DFT results

chalcopyrite AgGaS2 [I-42d]; hybrid DFT (HSE06); calculated bandgap: 2.09 eV [measured: band gap 2.7 eV (chalcopyrite, 298 K)]
Ta2MoWO11 (tantalum molybdenum tungsten oxide) [R3m]; PBE+D3(BJ); effective mass of electrons: 0.72 m₀
InGaAsSb [R3m], (11-20) surface, 6.6 Å film; DFT-PBE; specific surface energy: 0.46 J/m²
KAuS (potassium gold sulfide) [Cmcm], (100)-oriented surface, 9.4 Å thick; WC; EA: 2.19 eV